glassy Ti0.8Pb0.2O1.8 | r²SCAN+rVV10 (remark: a learned potential made the glass; this method failed its lab check; its conductivities tend to be low) | κ_AF(600 K): 1.08 W/m-K
glassy Hf0.53La0.38Zr0.09OxNy (N/(N+O) = 0.36) | r²SCAN+rVV10 (remark: a learned potential made the glass; this method failed its lab check; its conductivities tend to be low) | κ_AF(100 K): 0.392 W/m-K | κ_AF(150 K): 0.522 W/m-K | κ_AF(200 K): 0.616 W/m-K | κ_AF(250 K): 0.683 W/m-K | κ_AF(400 K): 0.786 W/m-K | κ_AF(500 K): 0.817 W/m-K
glassy P2O5/GeO2/Al2O3-doped SiO2 (11.4 mol% P2O5, 5.7 mol% GeO2 and 2.9 mol% Al2O3) | DFT-r2SCAN (remark: a learned potential made the glass) | static dielectric constant ε_0: 4.234
glassy Si0.42Hf0.32Ge0.26O2 | r²SCAN+rVV10 (remark: a learned potential made the glass; the cells have voids; this method failed its lab check; its conductivities tend to be low) | κ_AF(100 K): 0.324 W/m-K | κ_AF(150 K): 0.419 W/m-K | κ_AF(200 K): 0.483 W/m-K | κ_AF(250 K): 0.529 W/m-K | κ_AF(400 K): 0.612 W/m-K | κ_AF(500 K): 0.642 W/m-K
glassy Hf0.1818Si0.1818N0.1818O0.4545, zinc-for-silicon substitution (Zn_{Si}), mean over sites | DFT-HSE06 (remark: this method missed its lab check in oxides; a learned potential made the glass; only 3 of 6 sites gave a value) | vertical transition level (-2 → -1) relative to the valence band maximum: 0.67 eV | E_C − E_t, vertical transition -2 → -1: 3.73 eV
glassy Si0.64N0.31H0.05 (2.608 g/cc) | r²SCAN+rVV10 (remark: a learned potential made the glass; this method failed its lab check; its conductivities tend to be low) | κ_AF(600 K): 0.978 W/m-K
melt-quenched amorphous Ta37Zr63 | DFT-r2SCAN (remark: a learned potential made the glass; some cells are partly ordered) | c_v (harmonic, 500 K): 0.198 J/(g K) | c_v (harmonic, 600 K): 0.199 J/(g K)
amorphous Hf55Ti45 oxide | r²SCAN+rVV10 (remark: a learned potential made the glass) | density: 7.10 g/cm³
glassy Al2O3-Ta2O5-HfO2-La2O3 (25.2 mol% Al2O3, 21.1 mol% Ta2O5 and 16.3 mol% La2O3, balance HfO2) | r²SCAN+rVV10 (remark: a learned potential made the glass) | ion-clamped dielectric constant: 3.84 | static dielectric constant ε_0: 17.0
glassy Ge14Sb5Te81 | r²SCAN+rVV10 (remark: a learned potential made the glass) | density: 5.551 g/cm³ | Young modulus: 20.115 GPa | mean number of nearest neighbours: 2.491 | mean bond length: 2.766 Å | energy of formation ΔE_f: 0.078 eV per atom
glassy Al0.4O0.6, carbon-for-aluminum substitution (C_{Al}), mean over sites | DFT-HSE06 (remark: this method failed its lab check; a learned potential made the glass) | donor level (+1/0) above E_v: 4.08 eV | donor level (+1/0) below E_c: 1.39 eV | acceptor level (0/-1) above E_v: 3.19 eV | acceptor level (0/-1) below E_c: 2.28 eV | transition level (+1/-1) above E_v: 3.63 eV | transition level (+1/-1) below E_c: 1.83 eV
glassy Al0.5N0.5, hydrogen interstitial defect (H_{i}), mean over sites | DFT-HSE06 (remark: this method failed its lab check in oxides; a learned potential made the glass; the carrier often lies away from the defect) | donor level (+1/0) above E_v: 2.91 eV | donor level (+1/0) below E_c: 0.61 eV | acceptor level (0/-1) above E_v: 2.41 eV | acceptor level (0/-1) below E_c: 1.11 eV
amorphous Ge27Se45Te28 | r²SCAN+rVV10 (remark: a learned potential made the glass; this method failed its lab check; its conductivities tend to be low) | Allen–Feldman (AF) thermal conductivity at T = 300 K: 0.128 W/m-K | thermal diffusivity D at T = 300 K: 0.106 mm²/s
glassy Ge34Se35Si31 | r²SCAN+rVV10 (remark: a learned potential made the glass) | c_v (harmonic, 500 K): 0.392 J/(g K) | c_v (harmonic, 600 K): 0.397 J/(g K)
glassy Zr0.1818Al0.1818O0.6364, platinum-for-aluminum substitution (Pt_{Al}), mean over sites | DFT-HSE06 (remark: this method failed its lab check; a learned potential made the glass) | effective electron–electron correlation energy U (charge state 0): -0.11 eV | effective electron–electron correlation energy U (charge state -1): 1.97 eV | effective electron–electron correlation energy U (charge state -2): -0.55 eV
amorphous Si56Ti21Ca13B10 oxide | r²SCAN+rVV10 (remark: a learned potential made the glass) | Cahill-Pohl minimum thermal conductivity at 300 K: 1.0 W/m-K | high-temperature limit of the Cahill-Pohl minimum thermal conductivity: 1.1 W/m-K | longitudinal wave velocity: 5.52 km/s | shear wave velocity: 3.11 km/s